Simulation summary

- reaction Ru(dmbd)(CO)3* → Ru(dmbd)(CO)2* + CO* on Ru(0001) precovered with 7.5 NH per nm², 1.59 nm² cell, dmbd: 2,3-dimethylbutadiene: harmonic transition-state theory on RPBE//rev-vdW-DF2 (remark: may be too fast, as any rise to the separated fragments isn't counted) common logarithm of the reaction probability per surface collision from the gas phase at 300 °C, layer blocking not included -14.0
- the reaction Mo((CH3)3CN)2(N(CH3)2)2* → Mo((CH3)3CN)(N(CH3)2)2* + (CH3)3CN* on Mo(110) precovered with 1.1 (CH3)3CN per nm², 1.75 nm² cell: harmonic transition-state theory on RPBE//rev-vdW-DF2 (remark: only an estimate, as no saddle converged; may be too fast, as any rise to the separated fragments isn't counted) common logarithm of the reaction probability per surface collision from the gas phase at 300 °C, layer blocking not included -21.0